{"formula": "zirconium oxysulfide", "sg": "No. 62", "xc": "HSE", "calculated minimum direct band gap [eV]": 2.75}
{"formula": "CuMgSiO₄", "sg": "No. 84", "xc": "r2SCAN+U", "heat of formation [eV per atom]": -2.37}
{"formula": "InSn₃Sb", "sg": "No. 44", "xc": "r2SCAN+rVV10", "magnetic moment per atom [μB/atom]": 0.00}
{"formula": "PtIn2GeS5", "sg": "P-1", "xc": "r2SCAN+rVV10", "calculated band gap [eV]": 0.74}
{"formula": "Ba₃H₅", "sg": "No. 193", "case": "treated as non-magnetic", "xc": "r²SCAN", "volume [Å^3/atom]": 19.7}
{"formula": "MgTi3O6", "sg": "R-3", "xc": "r2SCAN+U", "bulk modulus B [GPa]": 154}
{"formula": "Ca₃Y₂Sb₄", "sg": "No. 63", "xc": "r²SCAN", "theoretical density [g/cc]": 4.72, "decomposition energy (negative if stable) [meV atom⁻¹]": 151, "atomisation energy per atom [eV per atom]": 3.91}
{"formula": "CoAgSnGe₂", "sg": "No. 139", "xc": "r²SCAN", "heat of formation [eV per atom]": 0.18}
{"formula": "TiTaCr", "sg": "No. 74", "xc": "r²SCAN", "heat of formation [eV per atom]": 0.18}
{"formula": "Ba₂NiAs₂", "sg": "No. 63", "xc": "r²SCAN", "theoretical density [g/cc]": 6.10, "decomposition energy (negative if stable) [meV atom⁻¹]": 172, "atomisation energy per atom [eV per atom]": 3.78, "DOS at the Fermi level [per eV per atom]": 0.34}
{"formula": "(0001)-oriented calcium metaborate surface", "sg": "No. 173", "xc": "r²SCAN", "surface formation energy [J m-2]": 1.16}
{"formula": "YSbSe₄", "sg": "No. 62", "xc": "r2SCAN+rVV10", "volume [Å^3/atom]": 27.1}